DFT results

## In3P2Sb (Cmc21)
DFT (PBEsol) results
atomic volume: 28.2 A^3/atom

## FrAgSnCl6 (P312)
PET-MAD-S 1.6+D3(BJ) (machine-learned potential) results
atomic volume: 34.1 A^3/atom

## MnPd10 (C2/m)
DFT (PBEsol) results
atomic volume: 14.5 A^3/atom

## Si2Ge3C3 (Cm)
rev-vdW-DF2 results
atomic volume: 14.0 A^3/atom